DFT results

Formula	Case	Functional	Remark	Result
H-terminated Si(110) (one H per surface Si atom)	etch step (*Si)(*SiH)2SiH + HCl(g) → (*Si)(*SiH)SiHCl + *SiH2 (HCl breaking the Si-Si chain bond), 1.25 nm² supercell	transition-state theory on HSE06-D3(BJ)//r2SCAN+rVV10 with a CCSD(T) cluster correction	r2SCAN+rVV10 missed its lab check on barriers	common logarithm of the rate in s⁻¹ per empty site for crossing the barrier from the gas at 1 Torr and 25 °C -29.9; common logarithm of the rate in s⁻¹ per empty site for crossing the barrier from the gas at 1 Torr and 250 °C -15.6; common logarithm of the rate in s⁻¹ per empty site for crossing the barrier from the gas at 1 Torr and 600 °C -7.9; log10 of the rate constant in s⁻¹ for passage from the adsorbed state through the TS at 25 °C -22.9
hydroxylated α-cristobalite SiO$_{2}$(101) with 4.9 single silanols per nm²	reaction O-Hf(NEt2)3* + H2S → O-Hf(NEt2)2(SH)* + HNEt2 (co-reactant's ligand exchange; following O-H* + Hf(NEt2)4 → O-Hf(NEt2)3* + HNEt2; the grafted Hf is bonded to one O and one OH of the surface), surface cell area 1.63 nm²	transition-state theory on rev-vdW-DF2//r2SCAN+rVV10	r2SCAN+rVV10 missed its lab check on barriers; a higher saddle may lie on the way; a lower path may exist	lg(r/s⁻¹) per free surface site, gas → TS, 1 Torr, 100 °C -3.0; lg(r/s⁻¹) per free surface site, gas → TS, 1 Torr, 200 °C -1.8; lg(r/s⁻¹) per free surface site, gas → TS, 1 Torr, 300 °C -0.9; lg(r/s⁻¹) per free surface site, gas → TS, 1 Torr, 400 °C -0.3; common logarithm of the rate constant in s⁻¹ for the adsorbed reactant to cross the barrier at 100 °C 2.1; common logarithm of the rate constant in s⁻¹ for the adsorbed reactant to cross the barrier at 200 °C 4.4